DFT results

* O4Rb3Tc (I-42m), under uniaxial strain of +2% in the [100] direction: DFT-PBEsol (remark: doubtful) harmonic average of the effective mass of holes over crystal directions 4.761 m₀
* Ag3PTe2S2 (Pc): DFT-HSE06 theoretical E_g (direct) 1.767 eV
* AuW2 (I4/mmm): DFT-PBEsol cell volume per atom 16.0 Å³/atom
* O8SnTi3 (P2), under uniaxial strain of -0.75% in the [100] direction: DFT-HSE06 theoretical E_g (direct) 4.115 eV
* AlCoPd6 (P4/mmm): DFT-PBEsol (remark: not the ground state; doubtful) density of states within about 0.4 eV of the Fermi energy 1.106 states/eV per atom
* HfZr2Se3Te2S (Cm): HSE06+D3(BJ) (remark: doubtful: it includes the strain energy of another functional's geometry) heat of formation -1.38 eV atom⁻¹
* Bi2FInO4 (C2/m), ε_biax = +1.6% in the (001) plane: DFT-PBEsol theoretical band gap E_g 2.17 eV
* C8H12O4 (P-1), at p = 8 GPa: rVV10 conduction-band effective mass 2.76 m₀
* Ti2AlN (P63/mmc): AM05 theoretical band gap E_g 0.00 eV [measured: band gap 0 eV (MAX phase, a metal, no gap)]
* cubic perovskite F3NiTl, (110) in-plane biaxial strain of +2%, no out-of-plane cell relaxation: MACE-MPA-0 (machine-learned potential) strain energy E_s 5.514 meV per atom, avg. in-plane stress (+ = tension) 2.945 GPa
* FeMn (Pmma): LDA (VWN) (remark: doubtful) theoretical band gap E_g 0.00 eV
* Bi2CuGe (I-42d): MACE-MPA-0 (machine-learned potential) (remark: without LO-TO splitting) ω_max(Γ) 164 cm^-1
* Al4Ga2P3Sb3 (P-4m2), ε_biax = -3.6% in the (001) plane: TASK (remark: doubtful) harmonic average of the effective mass of holes over crystal directions 0.244 m₀
* Bi2HgSn2 (I4/mmm): PET-OMat-S (machine-learned potential) frequency of the lowest Γ-point optical mode (negative values denote imaginary frequencies) 18.42 cm^-1
* Ca2In (Pnma): optB86b-vdW theoretical band gap E_g 0.00 eV
* AlPd8 (I4/mmm), at p = 3 GPa: mBEEF density of states within about 0.2 eV of the Fermi energy 0.992 states/eV per atom